DFT-PBEsol run on Eu2MgO3 (space group Immm), -2.4% biaxial strain in the (010) plane finished: longest distance from Eu to its first shell of neighbours = 2.479 Å, strain normal to the (010) plane = 1.371 %